{"compound": "orthorhombic PbSiGe₂", "space_group": "Ima2", "system": "C2 atomic arrangement", "method": "optB88-vdW", "density of states within about 0.4 eV of the Fermi energy [states/eV per atom]": 0.153}
{"compound": "trigonal TaSi₅C₆", "space_group": "P3m1", "method": "r²SCAN", "density of states within about 0.4 eV of the Fermi energy [states/eV per atom]": 0.156}
{"compound": "RuCo2Ni2Si10", "space_group": "R3m", "system": "+1.2% biaxial strain in the (0001) plane", "method": "r²SCAN", "density of states within about 0.4 eV of the Fermi energy [states/eV per atom]": 0.276}
{"compound": "tetragonal Cu₂TaZr", "space_group": "P4mm", "method": "revPBE", "density of states within about 0.4 eV of the Fermi energy [states/eV per atom]": 0.925}
{"compound": "monoclinic Al₃B₅As₈", "space_group": "Cm", "method": "PBEsol+SOC", "density of states within about 0.4 eV of the Fermi energy [states/eV per atom]": 0.102}
{"compound": "tetragonal Al₈Cu₄Lu", "space_group": "I4/mmm", "system": "(001) plane strained biaxially by +1%, remaining dimensions unchanged", "method": "DFT-LDA", "density of states within about 0.4 eV of the Fermi energy [states/eV per atom]": 0.275}
{"compound": "SnZr2WS8", "space_group": "P3m1", "method": "PBE+SOC", "density of states within about 0.4 eV of the Fermi energy [states/eV per atom]": 0.206}
{"compound": "Cr2MnSb3", "space_group": "P-3m1", "method": "LDA (VWN)", "density of states within about 0.4 eV of the Fermi energy [states/eV per atom]": 0.739, "spin polarization P close to the Fermi level [%]": 1.07, "largest atomic spin magnetic moment [Bohr magnetons]": 2.666}
{"compound": "CoAuTe4", "space_group": "P21/c", "system": "on the lattice of CoCuTe4", "method": "GGA-PBEsol", "density of states within about 0.4 eV of the Fermi energy [states/eV per atom]": 0.479}
{"compound": "rhombohedral ZrHf₆C₇", "space_group": "R-3m", "method": "rVV10", "density of states within about 0.4 eV of the Fermi energy [states/eV per atom]": 0.151}
{"compound": "tetragonal VO₂", "space_group": "I4/m", "system": "at p = 5 GPa", "method": "GGA-PBEsol", "remark": "doubtful: the average over energy may be far from the value at the Fermi level itself, and can even change the other way", "density of states within about 0.4 eV of the Fermi energy [states/eV per atom]": 0.470, "spin polarization P close to the Fermi level [%]": 82.27}
{"compound": "orthorhombic InB₇P₈", "space_group": "Pmm2", "system": "at p = 3 GPa", "method": "PBE+D3(BJ)", "density of states within about 0.4 eV of the Fermi energy [states/eV per atom]": 0.097}
{"compound": "monoclinic VWO₄", "space_group": "P2₁/c", "system": "ferromagnetic order", "method": "vdW-DF-cx", "density of states within about 0.4 eV of the Fermi energy [states/eV per atom]": 0.541, "spin polarization P close to the Fermi level [%]": 9.49, "largest atomic spin magnetic moment [Bohr magnetons]": 0.900}
{"compound": "CoNi3Si2", "space_group": "Pmc21", "system": "+1.5% shear strain between [100] and [010]", "method": "r²SCAN", "density of states within about 0.4 eV of the Fermi energy [states/eV per atom]": 0.493, "E_strained − E_unstrained [meV atom⁻¹]": 0.760, "shear stress [GPa]": 1.410}
{"compound": "Hf2GeNbO8", "space_group": "Amm2", "system": "on the lattice of Hf2ZrNbO8", "method": "GGA-PBE", "density of states within about 0.4 eV of the Fermi energy [states/eV per atom]": 0.106}
{"compound": "monoclinic Cu₅In₃O₄", "space_group": "Cm", "system": "at p = 3 GPa", "method": "SCAN", "remark": "doubtful", "density of states within about 0.4 eV of the Fermi energy [states/eV per atom]": 0.181}
{"compound": "orthorhombic Pd₄S₅F₃", "space_group": "Imm2", "system": "at p = 3 GPa", "method": "GGA-PBE", "density of states within about 0.4 eV of the Fermi energy [states/eV per atom]": 0.667}
{"compound": "orthorhombic Co₅Rh₂Ru₂Ta₃", "space_group": "Pmm2", "method": "GGA-PBE", "density of states within about 0.4 eV of the Fermi energy [states/eV per atom]": 1.014}
{"compound": "rhombohedral Co₃RuSi₈", "space_group": "R-3m", "system": "[1-100] axis strained uniaxially by +2.4%", "method": "GGA-PBE", "density of states within about 0.4 eV of the Fermi energy [states/eV per atom]": 0.379, "E_strained − E_unstrained [meV atom⁻¹]": 3.062, "uniaxial stress (tension positive) [GPa]": 3.050}
{"compound": "orthorhombic Al₈TaTi₃", "space_group": "Imm2", "method": "GGA-PBEsol", "density of states within about 0.4 eV of the Fermi energy [states/eV per atom]": 0.471}
{"compound": "cubic Ni₂FeO₄", "space_group": "Fd-3m", "method": "LDA (VWN)", "remark": "doubtful", "density of states within about 0.4 eV of the Fermi energy [states/eV per atom]": 0.759}
{"compound": "MgCr4Te8", "space_group": "R-3m", "method": "GGA-PBE", "density of states within about 0.4 eV of the Fermi energy [states/eV per atom]": 0.440, "spin polarization P close to the Fermi level [%]": 46.04, "largest atomic spin magnetic moment [Bohr magnetons]": 3.041}
{"compound": "trigonal MoTiS₂Se₂", "space_group": "P3m1", "method": "GFN1-xTB (tight binding)", "remark": "doubtful: it relaxed to a cell whose proportions differ from the given one's by over 8%", "density of states within about 0.4 eV of the Fermi energy [states/eV per atom]": 0.470}
{"compound": "hexagonal ReV₃S₈", "space_group": "P-6m2", "system": "at p = 0.5 GPa", "method": "PBE+D3(BJ)", "density of states within about 0.4 eV of the Fermi energy [states/eV per atom]": 0.594, "spin polarization P close to the Fermi level [%]": -8.66, "largest atomic spin magnetic moment [Bohr magnetons]": 0.716}
{"compound": "monoclinic Mo₃WSTe₇", "space_group": "Pm", "system": "sheared by +4.5% between the [010] and [001] axes", "method": "rev-vdW-DF2", "density of states within about 0.4 eV of the Fermi energy [states/eV per atom]": 0.347, "E_strained − E_unstrained [meV atom⁻¹]": 3.736, "shear stress [GPa]": 1.042}
{"compound": "trigonal TiWS₃Se", "space_group": "P3m1", "method": "DFT-LDA", "density of states within about 0.4 eV of the Fermi energy [states/eV per atom]": 0.281}
{"compound": "GaSb", "space_group": "Pa-3", "method": "PBE+D3(BJ)", "density of states within about 0.4 eV of the Fermi energy [states/eV per atom]": 0.174}
{"compound": "orthorhombic MnTe", "space_group": "Cmcm", "method": "DFT-LDA", "density of states within about 0.4 eV of the Fermi energy [states/eV per atom]": 0.572, "largest atomic spin magnetic moment [Bohr magnetons]": 3.991, "measured": "MnTe (NiAs type, P63/mmc): ordered moment = 5 μB (for Mn)"}
{"compound": "Co2Pd3Si10", "space_group": "I4/mmm", "method": "r²SCAN", "density of states within about 0.4 eV of the Fermi energy [states/eV per atom]": 0.218}
{"compound": "trigonal Ta₃Hf₃C₄Ge₂", "space_group": "P3m1", "method": "DFT-LDA", "density of states within about 0.4 eV of the Fermi energy [states/eV per atom]": 0.500}
{"compound": "monoclinic Al₃Rh₂Ir", "space_group": "C2/m", "system": "-1.2% biaxial strain parallel to (001)", "method": "DFT-LDA", "remark": "doubtful: the average over energy may be far from the value at the Fermi level itself, and can even change the other way", "density of states within about 0.4 eV of the Fermi energy [states/eV per atom]": 0.278}
{"compound": "PdAs2", "space_group": "Pa-3", "method": "r²SCAN", "density of states within about 0.4 eV of the Fermi energy [states/eV per atom]": 0.221}